Calculated properties

compound  case  theory  length of the new B-Si bond in the product [Å]  length of the new C-Si bond in the product [Å]
2×1-reconstructed Si(001) with all other surface sites terminated by H  reaction B(CH3)3(g) → B(CH3)2* + CH3* (dissociative adsorption) at the two atoms of one dimer (bare Si and bare Si), lateral cell size 2.36 nm²  r2SCAN+rVV10  2.03  1.89